Computed values

LuGe7Te2 in P-3m1; r²SCAN; average volume per atom 26.3 Å³ per atom
B2AsP in Pca21; r²SCAN; magnetization M 0.00 Bohr magnetons per atom
Li3Zr12O8N8 in R-3m; r²SCAN; shear modulus 72 GPa; tensile modulus 185 GPa
RbHf5N6 in P63/mmc; r²SCAN; mass density 11.33 g/cm3; crystal binding energy relative to isolated atoms 6.82 eV/atom; DOS(E_F) 0.157 per eV per atom
DyRuBeSi in P21/m; r²SCAN; mass density 7.73 g/cm3; DOS(E_F) 0.552 per eV per atom
Ni2Cr3O12 in P21/c; r²SCAN; mass density 3.55 g/cm3; energy above the lowest-energy combination of other phases 74 meV/atom; crystal binding energy relative to isolated atoms 4.66 eV/atom
Zn2BeS3 in Cc; r²SCAN+rVV10; magnetization M 0.00 Bohr magnetons per atom
Ba3Ge2Si2Te in P21/m, neutral Te vacancy, Te-rich; r²SCAN+rVV10; formation enthalpy 4.10 eV
SrO2 in Immm; r²SCAN; magnetization M 0.00 Bohr magnetons per atom
Bi4TeI in P-3m1; r²SCAN+rVV10; K_0 27 GPa
Sm12ScPd11AgSn11 in Amm2; r²SCAN; K_0 94 GPa
Se8S in C2; r²SCAN; shear modulus 7 GPa; tensile modulus 18 GPa
Sc4RuPd3 in P4/mmm; r²SCAN; mass density 7.14 g/cm3; energy above the lowest-energy combination of other phases 6 meV/atom; crystal binding energy relative to isolated atoms 5.21 eV/atom; DOS(E_F) 0.46 per eV per atom
InTiTaO6 in P312; r²SCAN; shear modulus 88 GPa; tensile modulus 227 GPa
Y3Cu3Sb4 in I-43d; HSE06; calculated minimum direct band gap 0.70 eV
(01-12) Sc3Pd2Pt6Sn4 surface in R-3m; r²SCAN; E_surf 0.95 J m⁻²